Simulation summary

Compound & System & Functional & Remark & Result \\
\hline
free pair of neutral oxygen and barium atoms & energy: CM frame, scattering: classical, potential: repulsive part, state: lowest found & scalar-relativistic Hartree-Fock & not checked against measurements & σm at 100 eV 3.17 Å²; σm at 300 eV 1.96 Å²; σm at 1000 eV 0.944 Å²; σm at 3000 eV 0.432 Å² \\
diamond-cubic Ge & antimony substitutional, charge state +1, free-carrier scattering neglected, defect concentration 1 × 10²⁰ cm⁻³, T = 300 K, RTA & HSE06 (partly with r2SCAN force constants) + T-matrix and Boltzmann transport & the same calculation in r2SCAN missed its lab check on dopants that give free carriers & phonon frequency f_50 at 50% of the accumulated κph 1.3 THz; phonon MFP at 50% thermal conductivity accumulation 630 nm \\